{"compound": "Y3NiAl3TiO12", "space_group": "Ia-3", "method": "r2SCAN", "theoretical density [g/cm3]": 4.76, "energy above the convex hull of competing phases [meV/atom]": 26, "cohesive energy [eV per atom]": 6.67}
{"compound": "Ra3(AsO4)2", "space_group": "R-3m", "method": "r2SCAN", "theoretical density [g/cm3]": 7.22, "energy above the convex hull of competing phases [meV/atom]": -182, "cohesive energy [eV per atom]": 4.98}